Ca5Pt3 in I4/mcm
functional: r2SCAN
density: 6.73 g cm⁻³
E_hull (compound itself excluded from the hull): 33 meV atom⁻¹
cohesive energy (E_coh): 4.28 eV per atom
density of states at the Fermi energy: 0.30 per eV per atom

Sr2BeO3 in C2/c
functional: r2SCAN
density: 4.38 g cm⁻³
cohesive energy (E_coh): 5.55 eV per atom